- NaY2CuS4 (Cmcm): r2SCAN volume 21.6 Å³ per atom